DFT results

DFT (r2SCAN) run on AsP5, tellurium atom occupying a phosphorus lattice site (TeP) (site 2 of 5) in a sheet, substituted fraction x = 1/25 (remark: doubtful) finished: work function φ = 4.13 eV